Compound	Space group	Functional	Remark	Formation energy [eV atom⁻¹]
trigonal ordered HgSe$_{0.25}$Te$_{0.75}$	P3m1	WC	doubtful: it includes the strain energy of another functional's geometry	-0.1
tetragonal Sr$_{2}$MnOsO$_{6}$	I4/m	PBE+U	-	-2.4